r2SCAN+rVV10 run on Sn5Te6 (R-3m, #166) finished: formation energy from the elements = -0.3 eV per atom
RPA@r2SCAN run on nickel monoaluminide (NiAl) (R-3m, #166) finished: E − E(CsCl-type) = 218.4 meV/atom
DFT (r2SCAN) run on Nb6FeRh (Pm-3, #200) finished: Poisson's ratio (Voigt–Reuss–Hill average) = 0.319, longitudinal sound velocity v_l (polycrystalline) = 6.045 km/s, transverse acoustic velocity v_T in polycrystalline form = 3.117 km/s, Debye temperature from elastic wave velocities = 407.5 K
PET-OMat-S (machine-learned potential) run on MgCd2SSe2 (Imm2) finished: volume = 28 Å3/atom
DFT-PBEsol run on Bi2CuAgO4 (P-6m2, #187) (remark: doubtful) finished: ε(0) = 52
RPA@r2SCAN run on YRhZn4 (F-43m, #216) finished: formation energy from the elements = -0.5 eV per atom
hybrid DFT (HSE06) run on Sr2ZrTaO6 (Fm-3m) finished: calculated E_gap = 0.0 eV
mBEEF run on C8H26Al2N4 (P-1, #2) (remark: doubtful: it includes the strain energy of another functional's geometry) finished: formation energy from the elements = -0.2 eV per atom
DFT-PBEsol run on RbO4Cl (P4_2/nmc, #137) (remark: without LO-TO splitting) finished: highest-frequency Γ mode without LO–TO splitting = 1088 cm^-1
hybrid DFT (HSE06) run on Ti3Ta2AlC2 (P3m1, #156) finished: calculated E_gap = 0.0 eV
PBEsol+DMFT run on Mn13Co2 (C2/m) finished: largest long-lived d-shell local moment in the paramagnetic state = 0.807 Bohr magnetons, largest instantaneous d-shell magnetic moment = 2.192 Bohr magnetons, mass enhancement m*/m = 1.849
DFT-PBEsol run on Ru2Rh4CoCu (C222) (remark: without LO-TO splitting) finished: highest-frequency Γ mode without LO–TO splitting = 261 cm^-1
DFT (LDA) run on MgHgMn2Te4 (R3m, #160) (remark: not the ground state; doubtful: it includes the strain energy of another functional's geometry) finished: formation energy from the elements = 0.0 eV per atom
DFT (LDA) run on Mg4Sc5Ni (P4/mmm, #123) finished: electronic density of states near the Fermi level (within about 0.2 eV) = 1.032 states/eV per atom, Voigt–Reuss–Hill shear modulus = 27.21 GPa, polycrystalline Young's modulus (Hill) = 70.95 GPa, single-crystal elastic constant C11 = 104.4 GPa, single-crystal elastic constant C12 = 32.09 GPa, single-crystal elastic constant C13 = 53.78 GPa
PET-OMAD-S (machine-learned potential) run on ScAuHg (P4/mmm), on the lattice of ScAuAg finished: single-crystal elastic constant C44 = 58.60 GPa, Poisson's ratio (Voigt–Reuss–Hill average) = 0.372
hybrid DFT (HSE06) run on Nb8Re (I4/mmm, #139) finished: volume = 17 Å3/atom
r2SCANh run on Ag2HfWO6 (R3, #146) finished: strong-absorption edge at α = 10 × 10⁴ cm⁻¹ = 3.615 eV, 589 nm reflectivity = 15.71 %, index of refraction at 589 nm = 2.313, extinction coefficient k at 589 nm = 0.000, index of refraction at 193 nm = 2.226, extinction coefficient k at 193 nm = 0.902
MACE-MPA-0 (machine-learned potential) run on Y6Al2O (Fm-3m, #225) (remark: without LO-TO splitting) finished: highest-frequency Γ mode without LO–TO splitting = 288 cm^-1
DFT-PBEsol run on Ca2CdPSb (Cmc21), -0.5% uniaxial strain along [100] finished: calculated lowest direct band-gap energy E_dir = 0.766 eV
r2SCAN+D3(BJ) run on InBi2Te4 (R-3m, #166), R-3m-ordered, unlike-pair fraction 20% finished: calculated density = 7.399 g/cm^3, mean nearest-neighbour distance = 3.046 Å, a-axis length = 4.358 Å, c lattice constant = 85.40 Å
vdW-DF2 run on BeZnSnGeP4 (Aem2, #39) finished: hole effective mass (harmonic mean over directions) = 0.223 m_e
DFT-PBEsol run on Mn3GeSn2 (P6/mmm, #191), FM state finished: formation energy from the elements = 0.0 eV per atom
hybrid DFT (HSE06) run on Cd2Al2SiGeO8F2 (C2, #5), uniaxial [010] strain of -1.6% finished: volume = 11 Å3/atom
r2SCAN-L run on Sn4TeS7 (P3m1, #156) (remark: doubtful: it includes the strain energy of another functional's geometry) finished: formation energy from the elements = -0.4 eV per atom
r2SCAN+D3(BJ) run on sulfur hexafluoride (SF6) (Im-3m, #229), under an applied pressure of 6 GPa finished: calculated E_gap = 7.2 eV
DFT (r2SCAN) run on Hf4GaC3 (P6_3/mmc, #194) finished: volume = 14 Å3/atom
DFT-PBEsol run on URhGa (P-62m, #189) finished: electronic density of states near the Fermi level (within about 0.2 eV) = 1.639 states/eV per atom, spin polarisation near the Fermi level = 51.64 %, largest local spin magnetic moment μ_spin = 1.531 Bohr magnetons
rSCAN run on Ga6AlP6Sb (R3m) (remark: doubtful: it includes the strain energy of another functional's geometry) finished: formation energy from the elements = -0.5 eV per atom
PBEsol+D3(BJ)+U+SOC run on Cs2Eu2AsSb (P4mm, #99) finished: net magnetic moment μ = 2.3 Bohr magnetons per atom
hybrid DFT (HSE06) run on AlTa2W8 (C2/m, #12) finished: calculated E_gap = 0.0 eV
HSEsol run on V2NbCu3 (P4/mmm, #123) finished: calculated E_gap = 0.0 eV
TASK run on SnPb4SeTe4 (I4/mmm) finished: calculated lowest direct band-gap energy E_dir = 1.166 eV